First-principles data

Q: What does rev-vdW-DF2 give for the band of the rock of CH3 bonded to C (mixed with the rock of CH2 bonded to C and N; the 4th highest in wavenumber of 4 such; 2 modes per cell) at the reacting site after the step N-H* + Hf(NEtMe)4 → N-Hf(NEtMe)3* + HNEtMe on α-cristobalite SiO2(101) with a surface NH2 density of 4.9 nm⁻² (in-plane cell area of 1.6 nm²) (remark: such values missed their lab check in r2SCAN+rVV10; one of several forms of this termination; the product may have lower forms)?
A: The harmonic freq. (intensity-weighted avg.) is 774 1/cm.

Q: What does r2SCAN+rVV10 give for the band of the antisymmetric C-H stretch of CH3 bonded to Si (2 modes per cell) at the reacting site after the step SiH3CH3(g) → SiH2CH3* + H* (at an adatom and the nearest rest atom (bare Si and bare Si)) on clean Si(111)-2×2 with adatoms (in-plane cell area of 1.5 nm²) (remark: the product may have lower forms)?
A: The harmonic freq. (intensity-weighted avg.) is 3105 1/cm, the Morse estimate of the anharmonic vibrational wave number is 2977 1/cm and the harmonic freq. (deuterated, H → D) is 2298 1/cm.